aqueous-phase scission of the gallium–antimony bond in GaCl<sub>2</sub>(H<sub>2</sub>O)-SbH<sub>2</sub> (a molecular model for GaSb) by HBr (3 further explicit waters, etchant at 1 mol/L, its parts already together, a path on which the metal first binds the new group) was studied in B3LYP-D4/C-PCM (remark: this method missed its lab check; the metal has fewer neighbors than in many solids, so may react far more easily than its film; the metal may hold too few waters; ωB97M-V's barriers on metals are below measured ones), where its Gibbs free energy rise ΔG (25 °C, between the two barrier-defining points of ωB97M-V) equals 69.6 kJ/mol.

HfCl<sub>4</sub> on clean NiSi(010) (Pnma setting, b the shortest axis) (coverage 0.89 per nm², intact) was studied in r2SCAN+rVV10 (remark: the thin slab distorts; the surface is metastable, as it has a lower form), where its minimum Hf-Si distance between adsorbate Hf and surface Si equals 3.08 Å, its minimum Hf-Ni distance between adsorbate Hf and surface Ni equals 2.42 Å, its minimum Cl-Ni distance between adsorbate Cl and surface Ni equals 2.34 Å, its minimum Cl-Si distance between adsorbate Cl and surface Si equals 2.25 Å and its largest Hf-Cl bond length change upon adsorption equals 0.314 Å.

The reaction Si-O + NH3 → Si-NH2 + H-O of one molecule with one Si-O bond in borophosphosilicate glass with three B and two P to 14 Si (modelled as Si28B6P4O75) (at one 1.64 Å bond picked as typical, with the attacked Si bonded to 4 O, and the leaving O to 2 Si at an angle of 128° to the bond) was studied in r2SCAN+rVV10 (remark: the glass is a bond-switching model), where its ZPE-corrected minus uncorrected reaction energy (both measured from the free gas and the empty glass) equals 0.07 eV.

the dissociation of ScCl<sub>3</sub> into ScCl<sub>2</sub> and Cl in the gas phase was studied in r2SCAN-D4//ωB97X-D3(BJ) (remark: not checked against measurements), where its bond cleavage energy at 0 K equals 5.28 eV.

Within r2SCAN meta-GGA, an Au-for-Ti substitution in anatase TiO<sub>2</sub> (remark: this charge state isn't settled) is found to have a net atomic charge of Au from Bader analysis, defect charge state +3 of 1.72 e.

The Mg interstitial in zinc blende Ge<sub>0.5</sub>Si<sub>0.5</sub> (ordered model, charge +2, no free-carrier scattering, 1e20 defects/cm³) was studied in r2SCAN + T-matrix and Boltzmann transport (remark: this method missed its lab check on dopants that give free carriers; the real, disordered material conducts heat much less well), where its lattice contribution to thermal conductivity at 300 K including boundary scattering with L<sub>b</sub> = 20 nm equals 8.39 W/mK, its lattice contribution to thermal conductivity at 300 K including boundary scattering with L<sub>b</sub> = 100 nm equals 19.6 W/mK and its lattice contribution to thermal conductivity at 300 K including boundary scattering with L<sub>b</sub> = 1000 nm equals 45.2 W/mK.

Within GGA-PBEsol, the band of the symmetric N-H stretch of weakly hydrogen-bonded NH2 bonded to Si (one mode per cell) at the reacting site after the step N-H* + SiMe2(NMe2)2 → N-SiMe2(NMe2)* + HNMe2 on β-Si<sub>3</sub>N<sub>4</sub>(0001) surface terminated with 6.0 NH<sub>2</sub> and 6.0 NH per nm² (1.5 nm² cell) (remark: not checked against measurements; the product may have lower forms; rough, from few k-points) is found to have an integrated IR absorption intensity per cell, summed over both in-plane polarisations of 38 km/mol.

the reaction Ir(CH2CHCHCH2)Cp(g) + 18 H2O(g) → Ir(s) + 9 CO2(g) + 47/2 H2(g) was studied in r2SCAN+rVV10//rev-vdW-DF2 (remark: this method missed its lab check, putting depositions too far uphill), where its electronic energy of reaction equals 8.27 eV, its reaction free energy at 200 °C with each gas at 1 bar equals -2.55 eV, its reaction free energy at 300 °C with each gas at 1 bar equals -3.96 eV and its reaction free energy at 400 °C with each gas at 1 bar equals -5.43 eV.

Within r2SCAN+rVV10, halite-type GaN with neodymium replacing 4.17% of the host cations (stress-free, one quasi-random Ga46Nd2N48 cell) (remark: not checked against measurements) is found to have a cell parameter a of 4.265 Å.

the gas-phase dissociation CoI3 → CoI2 + I was studied in r2SCAN-D4//ωB97X-D3(BJ) (remark: not checked against measurements), where its bond cleavage energy at 0 K equals 1.58 eV.

Within PBEsol with spin–orbit coupling + Landauer transport, the (10-14) twin boundary in WC-type WC (remark: the same calculation in r2SCAN missed its lab check on pure metals' clean boundaries) is found to have a resistance-area product of 9.17 fΩ m², an average probability of electron reflection of 69.0 % and a conductance per area from the Landauer formula of 0.07520 ×10¹⁵ S/m².

Within r2SCAN+rVV10, the reaction Be (adatom) + In (top layer) → Be (top layer) + In (adatom) (an adatom's exchange into the top layer) on InP(110) surface without adsorbates (1.47 nm² cell) (remark: not checked against measurements) is found to have a barrier height of 0.42 eV and a ΔE‡_rev of 1.65 eV.

a parallel bilayer of H-MoTe2 in AbA BcB stacking (at +2% biaxial strain, sites lettered from the bottom, anions in capitals) was studied in HSE06 on r2SCAN+rVV10 geometries (remark: not checked against measurements), where its valence band splitting at the K point (top two bands) equals 69 meV and its ⟨φ⟩_top − ⟨φ⟩_bottom (layer averages of the electrostatic potential at the atoms) equals -58.8 mV.

Mn on Si's site in diamond cubic Si [Fd-3m] (charge +1, spin 1, about Td symmetry, nucleus: Mn with 4 Si at 2.48 to 2.49 Å, part of the defect and with the most spin) was studied in PBEsol on HSE06 geometries (remark: transition-metal guests' couplings missed their lab check; may be spin-contaminated; the orbital term is left out, and may be large), where its isotropic part of the manganese-55 hyperfine interaction equals -44.3 MHz and its axial hyperfine constant b(⁵⁵Mn) (A∥ = A<sub>iso</sub> + 2b) equals 0.00 MHz.

A defect pair of a vacancy on the O sublattice and a C-for-O substitution in monoclinic HfO<sub>2</sub> [P2<sub>1</sub>/c, #14] (charge -1, spin 1/2, on the O site with 4 Hf at a mean 2.20 Å and the O site with 3 Hf at a mean 2.08 Å, about C1 symmetry, nucleus: Hf with 6 O at 2.09 to 2.29 Å and 1 C at 2.17 Å, 6.12 Å from the atom with the most spin) was studied in DD-PBE0 on HSE06 geometries, where its site spin magnetisation (Voronoi-cell integration) equals 0.015 electrons.

An In atom (bonded to 6 O; 3.09 Å from the defect) at interstitial H (charge -1; as a hydroxyl; nearest metals Zn at 2.3 Å, Zn at 2.5 Å, In at 2.5 Å, In at 2.8 Å and Ga at 3.0 Å) in amorphous mixed oxide of indium, gallium and zinc in the atomic proportions 3:1:1 was studied in LAK on r2SCAN geometries (remark: such values missed their lab check, which had only other elements; a learned potential made the glass; metals trap two of the electrons, and in HSE06 such forms are almost never as stable as charge +1; includes a lasting rearrangement of the glass), where its ¹¹⁵In quadrupolar coupling constant C_Q equals -184 MHz.

Within r2SCAN meta-GGA, a Ru-for-Ta substitution in B-Ta<sub>2</sub>O<sub>5</sub> is found to have a distance between Ru and its nearest neighbor O in the -2 charge state of 1.94 Å, a Δr(Ru) from the lattice site, q = -2 of 0.19 Å, a distance between Ru and its nearest neighbor O in the -3 charge state of 1.96 Å and a Δr(Ru) from the lattice site, q = -3 of 0.27 Å.

An Y-for-In substitution in ordered In<sub>0.75</sub>Al<sub>0.25</sub>As [P-43m, #215] (an ordered alloy) was studied in r2SCAN+rVV10, where its distance between Y and its nearest neighbor As in the 0 charge state equals 2.75 Å and its Δr(Y) from the lattice site, q = 0 equals 0.03 Å.

Within LAK on r2SCAN geometries, a Ga atom (bonded to 6 O; 3.72 Å from the defect) at an O vacancy holding one H (charge -1; as H on metal; the missing O was bonded to 1 In and 2 Ga; nearest metals In at 1.5 Å, Ga at 1.7 Å, Ga at 2.7 Å, Ga at 3.5 Å and In at 3.7 Å) in amorphous In-Ga oxide (In:Ga = 1:1) (remark: such values missed their lab check; a learned potential made the glass; metals trap two of the electrons, and in HSE06 such forms are almost never as stable as charge +1) is found to have a ⁷¹Ga C_Q of -17.5 MHz.

hexagonal TiBaS<sub>3</sub> [P6<sub>3</sub>/mmc, #194] (r2SCAN structure) was studied in PBEsol + Boltzmann transport with a constant relaxation time (remark: the same calculation in r2SCAN missed its lab check on Hall coefficients for a constant mean free path; its Fermi surface is small, so slight doping could change this greatly; it has a gap, or nearly one, in some functional, so may be no metal; a component's sign depends on the scattering that is assumed; may not be converged), where its 295 K ordinary Hall coeff. (low field, B along a, − for electrons, + for holes) equals -42.3 ×10⁻¹⁰ m³/C, its low-field ordinary R<sub>H</sub> (295 K, H ∥ c) equals 81.1 ×10⁻¹⁰ m³/C and its ordinary ⟨R<sub>H</sub>⟩ (295 K, B → 0, orientation average) equals -1.17 ×10⁻¹⁰ m³/C.

Within r2SCAN+rVV10//rev-vdW-DF2, Rh<sub>2</sub>B [Pnma, #62] (remark: not checked against measurements) is found to have a ΔE<sub>f</sub> of -0.2 eV/atom.

wurtzite GaN with 33.3% Sc on the cation sublattice ((0001) film at -2% biaxial strain, one quasi-random Ga32Sc16N48 cell, lowest unconstrained path found for polarization reversal in 48 formula units) was studied in HSE06 on r2SCAN+rVV10 geometries (remark: not checked against measurements), where its ferroelectric switching barrier equals 84.1 meV per formula unit.

Within r2SCAN + transition-state theory with a kT/h prefactor, an O vacancy near the interface of amorphous Al2O3 on amorphous InGaZnO4 (0.7 Å into the amorphous InGaZnO4 from interface 2, total charge +2, reaction: H in the O vacancy + H on a nearby anion → the vacancy + H2) (remark: one path at one site in one model; may include a change elsewhere in the stack; not checked against measurements) is found to have a log10 of the zero-point-energy-corrected forward reaction frequency in Hz (s⁻¹) at 125 °C of 1.4, a log10 of the zero-point-energy-corrected forward reaction frequency in Hz (s⁻¹) at 400 °C of 6.3, a decadic logarithm of the ZPVE-corrected rate constant of the reverse reaction in s⁻¹ at 125 °C of 10.7 and a decadic logarithm of the ZPVE-corrected rate constant of the reverse reaction in s⁻¹ at 400 °C of 11.8.

Within r2SCAN meta-GGA, tungsten-doped R3m InGaZnO<sub>4</sub> with a dopant concentration of 1.4×10²¹ cm⁻³ (11.1% of the zinc sites) (crystal with Ga and Zn in separate layers, periodic array of neutral dopants, at the undoped r2SCAN lattice, site symmetry m, no spin-orbit coupling) (remark: not checked against measurements) is found to have a mean energy of the second-lowest majority-spin W d level in the conduction band (above the valence band edge) of 4.66 eV, a bottom of the second-lowest majority-spin W d level in the conduction band (above the valence band edge) of 4.56 eV, a top of the second-lowest majority-spin W d level in the conduction band (above the valence band edge) of 4.81 eV, a filling of the second-lowest majority-spin W d level in the conduction band of 0.0 % and a share on W of the second-lowest majority-spin W d level in the conduction band of 61 %.